First-principles data

According to r2SCAN-D4/SMD//B3LYP-D4, the reaction of SiF3-N(SiH3)2 (cluster model of silicon nitride) with H2O2 in water that cleaves the Si-N bond of the cluster while leaving the O-O bond of H2O2 intact (3 extra explicit H2O, [etchant] = 1 M, associative alternative to the lowest pathway found) (remark: this method missed its lab check; ωB97M-V's Si-N barriers are far below those from measured etch rates) has a Gibbs free energy barrier at 25 °C (largest rise from the reactants or any preceding minimum) of 41.1 kJ mol⁻¹.
According to DLPNO-CCSD(T)/CBS//B3LYP-D4 plus ωB97M-V/SMD solvation, the oxidation of GeH3-H at its Ge-H bond by HCl-containing aqueous H2O2 (+3 explicit H2O, [preassociated etchant] = 1 M, one-step oxidation) (remark: this method missed its lab check; B3LYP-D4 and ωB97M-V disagree, so the saddle may be misplaced; ωB97M-V's barriers for Ge and SiGe are far above those from measured etch rates) has a Gibbs free energy barrier at 25 °C (largest rise from the reactants or any preceding minimum) of 120.5 kJ mol⁻¹ and a log10 of the reaction rate per bond in 1/s from the Eyring equation at 25 °C with the preassociated etchant complex at 1 M of -8.3.